Computed values

Compound, Space group, Case, Theory, d_min(P-Nb) [Å], d_min(P-Si) [Å], P–vacancy distance (vacancy on the nearest ideal Si site) [Å]
NbSi2, P6222, "P trapped at a vacancy of Si, P next to 5 Nb and 7 Si", r2SCAN, 2.58, 2.59, 0.03